[r2SCAN+rVV10] CdIn3SnP5 (cadmium indium tin phosphide) (C2221, no. 20), (401)-oriented surface: surface formation energy = 0.91 J m-2
[r2SCAN+rVV10] PbBi2Te4 (lead bismuth telluride) (C2/c, no. 15), (100)-oriented surface: surface formation energy = 0.30 J m-2
[DFT (r2SCAN)] half-Heusler LiCaP (F-43m, no. 216), (110)-oriented surface: surface formation energy = 0.74 J m-2
[DFT (r2SCAN)] TbNbO4 (C2/c), (010) surface: surface formation energy = 0.83 J m-2
[r2SCAN+rVV10] Zr3TiO8 (zirconium titanium oxide) (P21, no. 4), (211)-oriented surface: surface formation energy = 1.50 J m-2
[DFT (r2SCAN)] Mg2AgB3 (magnesium silver boride) (P-3m1, no. 164), (0001)-oriented surface: surface formation energy = 0.92 J m-2
[DFT (r2SCAN)] BaPt2S3 (barium platinum sulfide) (P41212, no. 92), (103)-oriented surface: surface formation energy = 0.85 J m-2
[DFT (r2SCAN)] CuBe2 intermetallic (Fd-3m, no. 227), (210)-oriented surface: surface formation energy = 2.58 J m-2
[DFT (r2SCAN)] Cs2CrTe2 (cesium chromium telluride) (Ibam, no. 72), (100)-oriented surface: surface formation energy = 0.17 J m-2
[DFT (r2SCAN)] TaC (tantalum carbide) (P63/mmc, no. 194), (10-10)-oriented surface: surface formation energy = 2.29 J m-2; vs measured: TaC (phase not stated): mean surface energy = 1.29 J/m² (1373 K)
[DFT (r2SCAN)] SrTiPd2Bi2 intermetallic (I-42d, no. 122), (100)-oriented surface: surface formation energy = 0.66 J m-2
[r2SCAN+U] MgNiMnF6 (magnesium nickel manganese fluoride) (P-421m, no. 113), (103)-oriented surface: surface formation energy = 0.77 J m-2
[r2SCAN+rVV10] LiAgSe2 (lithium silver selenide) (P21/c, no. 14), (011)-oriented surface (remark: may be polar): surface formation energy = 0.42 J m-2
[DFT (r2SCAN)] BeGaBO4 (R-3, no. 148), (0001)-oriented surface: surface formation energy = 0.97 J m-2
[r2SCAN+rVV10] Ag2HgSnTe4 (silver mercury tin telluride) (I-4, no. 82), (213)-oriented surface: surface formation energy = 0.42 J m-2
[DFT (r2SCAN)] chalcopyrite ZnGeP2 (I-42d), (001) surface: surface formation energy = 1.00 J m-2
[DFT (r2SCAN)] Cd2Sn3O8 (C2/m), (100) surface: surface formation energy = 0.62 J m-2
[DFT (r2SCAN)] AuZn2 (I4/mmm), (110) surface: surface formation energy = 0.58 J m-2
[r2SCAN+rVV10] Sn3TeS5 (P31m), (2-1-13) surface: surface formation energy = 0.35 J m-2
[DFT (r2SCAN)] MgGa2SiN4 (I-42m, no. 121), (101)-oriented surface: surface formation energy = 2.61 J m-2
[DFT (r2SCAN)] Gd2Mn2Ni5Cu3 intermetallic (Cmcm, no. 63), (100)-oriented surface: surface formation energy = 1.83 J m-2
[DFT (r2SCAN)] Ta2CuZn3 intermetallic (P63/mmc, no. 194), (10-10)-oriented surface: surface formation energy = 2.09 J m-2
[DFT (r2SCAN)] Ta2W3Si10 (tantalum tungsten silicide) (C2/m, no. 12), (10-1)-oriented surface: surface formation energy = 2.53 J m-2
[DFT (r2SCAN)] NaMgBr2Cl (Pnma, no. 62), (010)-oriented surface: surface formation energy = 0.22 J m-2